Relaxed structures from a DFT study of interstitial V at the Lomer edge dislocation in Si (Fd-3m)

They can include metastable forms and reference structures, such as a clean host or a free molecule. Learned potentials proposed many of the starting structures, and made any amorphous part.

The defect in the dipole's cell (Si560V, charge +1, net moment 2 μB), relaxed in r2SCAN:
561
Lattice="19.118 -19.3038 -1.9265 19.1181 19.3038 1.9234 0 0 15.3992" pbc="T T T"
Si 19.197 -17.249 -0.002
Si 21.213 -15.866 -0.002
Si 17.388 -15.842 -0.002
Si 15.893 -11.68 -0.001
Si 19.627 -11.741 -0.002
Si 23.467 -11.733 -0.002
Si 12.126 -11.555 -0.001
Si 25.446 -10.368 -0.002
Si 10.194 -10.291 -0.001
Si 14.05 -10.292 -0.002
Si 17.782 -10.319 -0.002
Si 21.55 -10.347 -0.002
Si 8.272 -6.472 -0.001
Si 12.114 -6.472 -0.001
Si 15.828 -6.308 -0.001
Si 19.535 -6.197 -0.002
Si 23.4 -6.169 -0.002
Si 27.356 -6.038 -0.002
Si 31.275 -6.032 -0.002
Si 10.194 -5.238 -0.001
Si 6.49 -5.023 -0.001
Si 13.9 -5.023 -0.001
Si 17.585 -4.817 -0.002
Si 21.398 -4.809 -0.002
Si 25.295 -4.747 -0.002
Si 33.336 -4.737 -0.002
Si 29.314 -4.57 -0.002
Si 11.366 -1.25 -0.001
Si 8.988 -1.249 -0.001
Si 5.407 -0.765 0
Si 14.868 -0.837 -0.002
Si 1.538 -0.709 0
Si 18.835 -0.695 0
Si 22.776 -0.71 -0.002
Si 35.903 -0.665 -0.003
Si 26.672 -0.548 -0.002
Si 31.962 -0.543 -0.003
Si 18.848 -18.592 1.923
Si 17.578 -14.486 1.923
Si 21.393 -14.496 1.923
Si 19.529 -13.107 1.923
Si 23.394 -13.135 1.922
Si 15.825 -12.992 1.924
Si 10.194 -9.011 1.924
Si 14.05 -9.008 1.923
Si 17.783 -8.984 1.923
Si 21.552 -8.957 1.923
Si 25.45 -8.934 1.923
Si 29.312 -8.925 1.924
Si 8.261 -7.747 1.924
Si 12.126 -7.746 1.924
Si 15.895 -7.621 1.923
Si 19.628 -7.563 1.924
Si 23.47 -7.571 1.923
Si 27.376 -7.483 1.924
Si 10.194 -3.993 1.924
Si 6.58 -3.723 1.925
Si 13.8 -3.728 1.927
Si 17.407 -3.452 1.915
Si 21.225 -3.441 1.924
Si 25.179 -3.356 1.926
Si 33.463 -3.34 1.923
Si 29.318 -3.11 1.923
Si 8.503 -2.48 1.927
Si 11.882 -2.475 1.926
Si 4.985 -2.098 1.925
Si 15.406 -2.11 1.941
Si 19.217 -2.035 1.928
Si 23.077 -2.042 1.937
Si 35.569 -2.018 1.922
Si 27.063 -1.896 1.924
Si 31.569 -1.892 1.923
Si 7.934 1.895 1.925
Si 12.444 1.902 1.929
Si 3.936 2.022 1.925
Si 16.421 2.024 1.928
Si 20.342 2.005 1.936
Si 24.105 2.098 1.927
Si 34.519 2.101 1.922
Si 27.623 2.477 1.923
Si 31 2.48 1.923
Si 10.185 3.118 1.925
Si 6.04 3.344 1.924
Si 14.331 3.367 1.916
Si 22.116 3.458 1.919
Si 25.701 3.723 1.924
Si 32.922 3.724 1.922
Si 29.31 3.993 1.923
Si 8.254 7.486 1.925
Si 12.123 7.491 1.927
Si 16.025 7.587 1.929
Si 19.875 7.57 1.922
Si 23.61 7.623 1.923
Si 27.38 7.748 1.923
Si 10.188 8.932 1.925
Si 14.046 8.947 1.927
Si 17.95 8.963 1.923
Si 21.724 8.987 1.922
Si 25.455 9.01 1.922
Si 23.679 12.995 1.923
Si 16.11 13.14 1.925
Si 19.975 13.111 1.924
Si 18.111 14.5 1.924
Si 21.928 14.489 1.923
Si 18.256 3.519 1.965
Si 19.198 -17.249 3.848
Si 21.214 -15.866 3.848
Si 17.389 -15.841 3.848
Si 15.893 -11.68 3.848
Si 19.627 -11.74 3.848
Si 23.468 -11.733 3.847
Si 12.126 -11.555 3.848
Si 25.448 -10.369 3.848
Si 10.195 -10.29 3.849
Si 14.05 -10.292 3.848
Si 17.782 -10.319 3.848
Si 21.55 -10.347 3.848
Si 8.272 -6.473 3.849
Si 12.114 -6.473 3.85
Si 15.831 -6.304 3.845
Si 19.534 -6.196 3.848
Si 23.4 -6.17 3.848
Si 27.356 -6.038 3.849
Si 31.275 -6.031 3.849
Si 10.194 -5.238 3.85
Si 17.587 -4.811 3.845
Si 21.399 -4.81 3.85
Si 33.336 -4.737 3.848
Si 29.314 -4.57 3.849
Si 9 -1.243 3.849
Si 11.382 -1.242 3.85
Si 5.408 -0.765 3.85
Si 14.976 -0.755 3.848
Si 1.539 -0.708 3.85
Si 35.903 -0.665 3.847
Si 26.668 -0.546 3.848
Si 31.962 -0.542 3.847
Si 7.542 0.546 3.85
Si 3.602 0.669 3.85
Si 16.796 0.667 3.849
Si 24.534 0.763 3.85
Si 34.096 0.768 3.847
Si 28.123 1.245 3.848
Si 30.504 1.246 3.848
Si 6.167 4.741 3.849
Si 21.93 4.812 3.849
Si 25.61 5.024 3.849
Si 33.016 5.025 3.847
Si 29.313 5.239 3.847
Si 8.227 6.038 3.849
Si 12.149 6.04 3.849
Si 19.992 6.206 3.847
Si 23.681 6.309 3.846
Si 27.392 6.474 3.848
Si 31.233 6.474 3.847
Si 21.722 10.322 3.848
Si 25.455 10.293 3.848
Si 17.954 10.352 3.849
Si 16.035 11.738 3.849
Si 19.878 11.744 3.848
Si 23.613 11.682 3.848
Si 22.116 15.845 3.848
Si 18.291 15.87 3.849
Si 20.308 17.252 3.848
Si 6.489 -5.024 3.85
Si 13.898 -5.026 3.853
Si 25.296 -4.748 3.852
Si 18.843 -0.718 3.86
Si 22.738 -0.683 3.855
Si 12.839 0.548 3.85
Si 20.669 0.669 3.857
Si 10.189 4.575 3.851
Si 14.212 4.746 3.853
Si 18.11 4.844 3.9
Si 16.094 6.182 3.851
Si 14.053 10.378 3.852
Si 12.127 11.826 3.851
Si 18.848 -18.592 5.773
Si 17.578 -14.486 5.773
Si 21.393 -14.496 5.773
Si 19.53 -13.107 5.773
Si 23.394 -13.135 5.772
Si 15.826 -12.992 5.774
Si 10.194 -9.01 5.775
Si 14.052 -9.006 5.772
Si 17.783 -8.983 5.773
Si 21.552 -8.957 5.772
Si 25.45 -8.935 5.772
Si 29.313 -8.927 5.772
Si 8.262 -7.747 5.774
Si 12.127 -7.745 5.776
Si 15.896 -7.619 5.771
Si 19.629 -7.564 5.773
Si 23.471 -7.572 5.773
Si 27.378 -7.485 5.773
Si 10.194 -3.991 5.774
Si 6.582 -3.722 5.774
Si 13.807 -3.716 5.772
Si 17.392 -3.463 5.774
Si 21.223 -3.442 5.775
Si 25.172 -3.35 5.775
Si 33.463 -3.339 5.772
Si 29.315 -3.108 5.772
Si 8.505 -2.477 5.774
Si 11.882 -2.476 5.774
Si 4.986 -2.098 5.775
Si 15.408 -2.095 5.772
Si 19.204 -2.063 5.779
Si 23.068 -2.034 5.778
Si 35.569 -2.018 5.772
Si 27.061 -1.896 5.773
Si 31.568 -1.892 5.772
Si 7.936 1.896 5.774
Si 12.445 1.897 5.775
Si 3.936 2.022 5.774
Si 16.447 2.023 5.774
Si 20.321 2.042 5.769
Si 24.11 2.096 5.774
Si 34.52 2.101 5.772
Si 27.626 2.479 5.773
Si 31.002 2.479 5.773
Si 10.189 3.112 5.774
Si 6.041 3.344 5.774
Si 14.34 3.343 5.774
Si 18.3 3.419 5.785
Si 22.123 3.456 5.773
Si 25.703 3.722 5.773
Si 32.924 3.724 5.772
Si 29.313 3.994 5.773
Si 8.256 7.485 5.774
Si 12.129 7.486 5.775
Si 16.034 7.579 5.779
Si 19.878 7.568 5.778
Si 23.612 7.621 5.773
Si 27.381 7.748 5.773
Si 10.192 8.928 5.774
Si 14.052 8.94 5.775
Si 17.954 8.961 5.774
Si 21.726 8.986 5.773
Si 25.456 9.009 5.772
Si 23.679 12.994 5.773
Si 16.111 13.14 5.774
Si 19.975 13.111 5.773
Si 18.112 14.5 5.774
Si 21.928 14.489 5.773
Si 19.197 -17.249 7.698
Si 21.214 -15.866 7.697
Si 17.389 -15.841 7.698
Si 15.893 -11.679 7.698
Si 19.627 -11.74 7.698
Si 23.468 -11.733 7.697
Si 12.128 -11.553 7.699
Si 25.448 -10.369 7.697
Si 10.194 -10.291 7.699
Si 14.052 -10.289 7.698
Si 17.782 -10.318 7.698
Si 21.551 -10.347 7.697
Si 8.273 -6.472 7.699
Si 12.117 -6.467 7.699
Si 15.825 -6.31 7.698
Si 19.533 -6.198 7.698
Si 23.401 -6.171 7.697
Si 27.355 -6.038 7.697
Si 31.274 -6.031 7.696
Si 10.194 -5.237 7.699
Si 6.49 -5.022 7.699
Si 13.901 -5.017 7.698
Si 17.58 -4.821 7.698
Si 21.399 -4.813 7.698
Si 25.294 -4.747 7.697
Si 33.336 -4.737 7.697
Si 29.313 -4.57 7.696
Si 9.001 -1.243 7.698
Si 11.383 -1.243 7.699
Si 5.409 -0.765 7.699
Si 14.976 -0.764 7.698
Si 1.539 -0.708 7.699
Si 18.854 -0.713 7.699
Si 22.733 -0.676 7.698
Si 35.903 -0.665 7.696
Si 26.669 -0.545 7.697
Si 31.962 -0.542 7.697
Si 7.543 0.545 7.699
Si 12.841 0.545 7.698
Si 3.602 0.669 7.699
Si 16.789 0.662 7.698
Si 20.67 0.698 7.698
Si 24.535 0.762 7.698
Si 34.096 0.768 7.696
Si 28.124 1.245 7.697
Si 30.505 1.246 7.697
Si 10.191 4.573 7.699
Si 6.168 4.741 7.699
Si 14.215 4.743 7.698
Si 18.111 4.811 7.698
Si 21.929 4.813 7.698
Si 25.61 5.023 7.698
Si 33.016 5.025 7.697
Si 29.314 5.24 7.698
Si 8.229 6.037 7.699
Si 12.152 6.037 7.698
Si 16.106 6.168 7.698
Si 19.979 6.194 7.698
Si 23.681 6.308 7.698
Si 27.392 6.473 7.697
Si 31.234 6.475 7.697
Si 21.723 10.322 7.698
Si 25.455 10.293 7.698
Si 14.056 10.375 7.699
Si 17.954 10.352 7.699
Si 16.036 11.738 7.699
Si 19.879 11.744 7.698
Si 23.613 11.682 7.698
Si 12.129 11.824 7.699
Si 22.116 15.845 7.698
Si 18.291 15.87 7.698
Si 20.308 17.252 7.698
Si 18.848 -18.592 9.623
Si 17.578 -14.486 9.623
Si 21.393 -14.496 9.622
Si 19.529 -13.107 9.622
Si 23.394 -13.135 9.622
Si 15.825 -12.992 9.623
Si 10.194 -9.011 9.623
Si 14.051 -9.006 9.625
Si 17.783 -8.983 9.623
Si 21.552 -8.957 9.622
Si 25.45 -8.935 9.622
Si 29.312 -8.925 9.62
Si 8.261 -7.747 9.624
Si 12.127 -7.746 9.621
Si 15.896 -7.619 9.626
Si 19.629 -7.564 9.623
Si 23.47 -7.572 9.622
Si 27.377 -7.485 9.62
Si 10.194 -3.991 9.624
Si 6.582 -3.721 9.624
Si 13.807 -3.716 9.625
Si 17.391 -3.463 9.621
Si 21.222 -3.442 9.621
Si 25.172 -3.35 9.62
Si 33.463 -3.34 9.622
Si 29.316 -3.109 9.622
Si 8.505 -2.477 9.623
Si 11.882 -2.475 9.623
Si 4.985 -2.098 9.624
Si 15.408 -2.095 9.624
Si 19.203 -2.062 9.618
Si 23.068 -2.033 9.618
Si 35.568 -2.018 9.621
Si 27.061 -1.896 9.622
Si 31.568 -1.892 9.622
Si 7.936 1.896 9.623
Si 12.445 1.897 9.622
Si 3.936 2.022 9.624
Si 16.447 2.023 9.621
Si 20.321 2.042 9.627
Si 24.109 2.096 9.622
Si 34.52 2.101 9.621
Si 27.625 2.478 9.621
Si 31.002 2.479 9.623
Si 10.189 3.112 9.623
Si 6.041 3.344 9.623
Si 14.34 3.344 9.623
Si 18.299 3.42 9.611
Si 22.122 3.456 9.624
Si 25.703 3.722 9.622
Si 32.924 3.724 9.622
Si 29.313 3.994 9.622
Si 8.256 7.484 9.623
Si 12.129 7.486 9.622
Si 16.034 7.579 9.618
Si 19.878 7.568 9.619
Si 23.612 7.621 9.623
Si 27.38 7.748 9.622
Si 10.192 8.928 9.623
Si 14.052 8.94 9.623
Si 17.954 8.961 9.623
Si 21.725 8.986 9.623
Si 25.456 9.009 9.623
Si 23.68 12.995 9.623
Si 16.11 13.14 9.623
Si 19.975 13.111 9.623
Si 18.112 14.5 9.623
Si 21.928 14.489 9.623
Si 19.197 -17.249 11.548
Si 21.213 -15.866 11.547
Si 17.388 -15.841 11.547
Si 15.893 -11.68 11.548
Si 19.626 -11.74 11.547
Si 23.467 -11.733 11.547
Si 12.126 -11.555 11.549
Si 25.446 -10.368 11.547
Si 10.194 -10.29 11.548
Si 14.05 -10.292 11.548
Si 17.782 -10.319 11.548
Si 21.55 -10.347 11.547
Si 8.272 -6.472 11.549
Si 12.113 -6.473 11.547
Si 19.534 -6.196 11.547
Si 23.4 -6.169 11.547
Si 27.356 -6.039 11.545
Si 31.275 -6.032 11.546
Si 10.194 -5.238 11.548
Si 6.489 -5.023 11.547
Si 13.898 -5.026 11.544
Si 21.399 -4.81 11.546
Si 25.296 -4.748 11.543
Si 33.336 -4.737 11.547
Si 29.314 -4.57 11.546
Si 9 -1.243 11.548
Si 11.382 -1.242 11.548
Si 5.408 -0.765 11.549
Si 14.975 -0.755 11.548
Si 1.539 -0.709 11.549
Si 18.843 -0.717 11.538
Si 22.737 -0.683 11.541
Si 35.903 -0.665 11.546
Si 26.668 -0.546 11.547
Si 31.962 -0.543 11.547
Si 7.542 0.546 11.548
Si 12.839 0.548 11.546
Si 3.602 0.669 11.549
Si 16.795 0.668 11.546
Si 20.669 0.67 11.539
Si 24.534 0.763 11.546
Si 34.096 0.768 11.546
Si 28.123 1.245 11.546
Si 30.504 1.246 11.547
Si 10.189 4.575 11.546
Si 6.167 4.741 11.548
Si 14.212 4.746 11.544
Si 18.11 4.843 11.497
Si 21.93 4.812 11.548
Si 25.61 5.023 11.547
Si 33.016 5.025 11.547
Si 29.313 5.24 11.547
Si 8.227 6.038 11.548
Si 12.148 6.04 11.548
Si 16.094 6.182 11.546
Si 19.991 6.206 11.55
Si 23.681 6.309 11.549
Si 27.392 6.473 11.547
Si 31.234 6.475 11.546
Si 21.722 10.322 11.547
Si 25.455 10.294 11.548
Si 14.053 10.378 11.545
Si 17.954 10.352 11.548
Si 16.035 11.738 11.548
Si 19.878 11.744 11.548
Si 23.612 11.681 11.547
Si 12.127 11.826 11.546
Si 22.116 15.845 11.548
Si 18.291 15.87 11.548
Si 20.308 17.252 11.548
Si 15.831 -6.304 11.552
Si 17.587 -4.81 11.551
Si 18.254 3.518 13.432
Si 18.847 -18.592 13.473
Si 17.577 -14.486 13.472
Si 21.392 -14.496 13.472
Si 19.528 -13.107 13.472
Si 23.392 -13.135 13.472
Si 15.824 -12.992 13.473
Si 10.194 -9.011 13.474
Si 14.051 -9.008 13.473
Si 17.783 -8.984 13.473
Si 21.552 -8.957 13.472
Si 25.45 -8.934 13.472
Si 29.312 -8.925 13.472
Si 8.262 -7.746 13.474
Si 12.126 -7.746 13.473
Si 15.895 -7.621 13.473
Si 19.628 -7.563 13.472
Si 23.47 -7.571 13.472
Si 27.376 -7.484 13.471
Si 10.193 -3.993 13.473
Si 6.58 -3.724 13.472
Si 13.8 -3.728 13.469
Si 17.406 -3.452 13.48
Si 21.224 -3.44 13.472
Si 25.179 -3.356 13.469
Si 33.463 -3.34 13.472
Si 29.318 -3.11 13.472
Si 8.502 -2.48 13.47
Si 11.881 -2.475 13.471
Si 4.985 -2.098 13.474
Si 15.405 -2.11 13.455
Si 19.216 -2.034 13.47
Si 23.077 -2.042 13.459
Si 35.568 -2.018 13.471
Si 27.063 -1.896 13.471
Si 31.569 -1.892 13.472
Si 7.934 1.895 13.473
Si 12.443 1.903 13.467
Si 3.935 2.022 13.474
Si 16.419 2.025 13.468
Si 20.342 2.006 13.46
Si 24.106 2.097 13.469
Si 34.519 2.101 13.471
Si 27.623 2.477 13.471
Si 31 2.48 13.472
Si 10.184 3.118 13.472
Si 6.04 3.345 13.473
Si 14.33 3.367 13.481
Si 22.117 3.459 13.478
Si 25.701 3.723 13.472
Si 32.923 3.724 13.472
Si 29.311 3.994 13.472
Si 8.254 7.485 13.473
Si 12.123 7.491 13.47
Si 16.025 7.587 13.468
Si 19.875 7.57 13.474
Si 23.611 7.623 13.473
Si 27.38 7.748 13.472
Si 10.188 8.931 13.472
Si 14.046 8.947 13.47
Si 17.95 8.963 13.474
Si 21.724 8.987 13.474
Si 25.455 9.01 13.473
Si 23.679 12.994 13.472
Si 16.11 13.14 13.473
Si 19.975 13.111 13.473
Si 18.111 14.5 13.473
Si 21.927 14.489 13.473
Si 7.54 0.546 15.398
Si 12.8 0.556 15.398
Si 16.655 0.57 15.396
Si 3.601 0.669 15.399
Si 20.74 0.665 15.397
Si 24.541 0.773 15.398
Si 34.096 0.768 15.396
Si 28.123 1.246 15.396
Si 30.505 1.246 15.397
V 18.488 2.086 15.399
Si 10.182 4.577 15.398
Si 6.165 4.742 15.398
Si 14.184 4.761 15.398
Si 21.918 4.815 15.398
Si 18.057 4.881 15.398
Si 25.604 5.023 15.397
Si 33.014 5.025 15.397
Si 29.31 5.239 15.397
Si 8.223 6.039 15.398
Si 12.132 6.05 15.398
Si 16.057 6.195 15.398
Si 19.975 6.2 15.398
Si 23.674 6.309 15.397
Si 27.388 6.473 15.397
Si 31.231 6.474 15.397
Si 21.722 10.324 15.397
Si 25.456 10.295 15.397
Si 14.054 10.377 15.398
Si 17.953 10.354 15.398
Si 16.035 11.739 15.398
Si 19.878 11.745 15.398
Si 23.613 11.683 15.397
Si 12.128 11.826 15.398
Si 22.116 15.845 15.398
Si 18.291 15.87 15.398
Si 20.308 17.252 15.397
